[DFT-PBEsol] Sc2SbS (No. 166), (10-10) surface, 9.9 Å film: computed electronic band gap = 0.00 eV
[DFT-r2SCAN] LiCuAlGaSe4 (I-4): Hill shear modulus = 25.55 GPa, Young's modulus E in the Hill approximation = 66.49 GPa, highest phonon frequency at q = 0 for the cell used in the calculation = 390.4 1/cm, ΔH_mix relative to LiCuAl2Se4 (I-42m) and LiCuGa2Se4 (I-42m) = 0.983 meV per atom, Poisson's ratio (Voigt–Reuss–Hill average) = 0.301, longitudinal sound velocity vl (polycrystalline) = 4.474 km s⁻¹
[DFT-HSE06] cadmium sulphide (CdS) (No. 160), neutral V_{S} (site 2 of 4), 32-atom cell: computed max. energy gap near EF = 2.021 eV, computed E_gap (HOMO-LUMO) = 2.021 eV [experimental value: undoped CdS (phase not stated): band gap = 2.4 eV (bulk macrocrystals)]
[DFT-r2SCAN] TiPtSi (No. 62), Mn_{Pt}, 1 in 8: computed E_gap (HOMO-LUMO) = 0.000 eV